With DFT-r2SCAN, we obtain for Y3In2Al in P4/mmm a CIE L* of 82, a CIELAB a* of 1, a CIELAB yellow-blue coordinate b* of -1 and a C* of 2. Calculations on ErCuSi in P6_3/mmc with DFT-r2SCAN yield a CIE L* of 78, a CIELAB a* of 3, a CIELAB yellow-blue coordinate b* of 24 and a C* of 24. Calculations on RbZn13 in Fm-3c with DFT-r2SCAN yield a CIE L* of 86, a CIELAB a* of 1, a CIELAB yellow-blue coordinate b* of -1 and a C* of 2. With DFT-r2SCAN, we obtain for La2Cu4AlSi3 in P-4m2 a CIE L* of 75, a CIELAB a* of -2, a CIELAB yellow-blue coordinate b* of 1 and a C* of 2. Calculations on BaGa in R-3m with r²SCAN+rVV10 yield a CIE L* of 73, a CIELAB a* of 4, a CIELAB yellow-blue coordinate b* of 3 and a C* of 4. Calculations on Ag2CuGeS4 in I-4 with DFT-r2SCAN yield a CIE L* of 49, a CIELAB a* of -10, a CIELAB yellow-blue coordinate b* of -5 and a C* of 11. With r²SCAN+rVV10, we obtain for PdPtBi4 in P2_1/c a CIE L* of 85, a CIELAB a* of 0.00, a CIELAB yellow-blue coordinate b* of 0.00 and a C* of 0.00. Calculations on CoCrN2 in R3m with DFT-r2SCAN yield a CIE L* of 76, a CIELAB a* of 0.00, a CIELAB yellow-blue coordinate b* of 3 and a C* of 3. Calculations on Y4Pt3Cu in Pm with DFT-r2SCAN yield a CIE L* of 72, a CIELAB a* of 4, a CIELAB yellow-blue coordinate b* of -1 and a C* of 4. Calculations on Ni2CuIn in I4/mmm with DFT-r2SCAN yield a CIE L* of 77, a CIELAB a* of 1, a CIELAB yellow-blue coordinate b* of 4 and a C* of 4. With DFT-r2SCAN, we obtain for Sc3Ag2Zn in P-3m1 a CIE L* of 69, a CIELAB a* of 5, a CIELAB yellow-blue coordinate b* of -2 and a C* of 5. With DFT-r2SCAN, we obtain for RbCuTiSe2S in Cmcm a CIE L* of 63, a CIELAB a* of 9, a CIELAB yellow-blue coordinate b* of 11 and a C* of 14. Calculations on LaRh2Al3 in P6/mmm with DFT-r2SCAN yield a CIE L* of 73, a CIELAB a* of 1, a CIELAB yellow-blue coordinate b* of 0.00 and a C* of 1. Calculations on TaNbZn in Cmmm with DFT-r2SCAN yield a CIE L* of 80, a CIELAB a* of 1, a CIELAB yellow-blue coordinate b* of 0.00 and a C* of 1. Calculations on Cu8Ga2Al in C2/m with DFT-r2SCAN yield a CIE L* of 82, a CIELAB a* of 5, a CIELAB yellow-blue coordinate b* of 4 and a C* of 7. With DFT-r2SCAN, we obtain for Fe6Co2N in I4/mmm a CIE L* of 78, a CIELAB a* of 1, a CIELAB yellow-blue coordinate b* of 1 and a C* of 2.